DFT results

We ran PBE on BaSr₂Cl₆ in P6̄ and found that its computed VBM–CBM gap is 4.60 eV.
We ran PET-MAD-S 1.6 (machine-learned potential) on Ba₂ZrNbO₆ in P4/mmm (-3% uniaxial strain along [001]) and found that its ΔE vs. the undeformed cell is 12.66 meV/atom and its σ (uniaxial, tension positive) is -9.902 GPa.
We ran PBEsol on beta-CsCl (+2% uniaxial strain along [110], other dimensions held) and found that its static dielectric constant ε0 is 6.4. In the lab, unstrained CsCl (Pm-3m) shows a static permittivity of 7.2 (table mostly at 300 K).
We ran PBE on AgAlZr₂O₆ in P4/mmm (on the lattice of AgAlTi2O6) (remark: doubtful: the average over energy may be far from the value at the Fermi level itself, and can even change the other way) and found that its density of electronic states g(E) within roughly 0.2 eV on either side of the Fermi level is 0.163 states/eV per atom.